Simulation summary

formula, symmetry, system, theory, remark, result
"rearranged hydroxylated hexagonal La₂O₃(0001) surface with OH groups, after substitution of Br for 10.0 OH per nm²", -, "reaction OH(surface) + HBr(g) → Br(surface) + H2O(g), surface unit cell of 1.20 nm²", RPBE//r²SCAN+rVV10, "not checked against measurements; a rebuilt layer, which a real surface needn't reach", mean differential reaction energy over the range from zero to this coverage -0.84 eV; mean energy of reaction for raising the coverage from 7.5 per nm² to this value -0.49 eV
quartz (silica), "P3₂21, No. 154", "S substitutional on O, charge +1, spin 1/2, about C1 symmetry, nucleus: S with 2 Si at 2.17 to 2.18 Å, part of the defect and with the most spin", HSE06, the isotropic part lacks core polarization, isotropic component of the sulfur-33 hyperfine interaction 25.8 MHz; anisotropic ³³S hyperfine parameter b (A∥ = a + 2b) 83.2 MHz